According to GGA-PBE, a (110)-oriented film of NiAl (nickel monoaluminide) (thickness ~8 Å, Si replacing the outermost Al atoms) has a WF of 4.91 eV. At the PBE+D3(BJ) level, In2Sb2SeTe5 (space group Cm, no. 8) (remark: doubtful) shows a density of electronic states g(E) within roughly 0.4 eV on either side of the Fermi level of 0.271 states/eV per atom.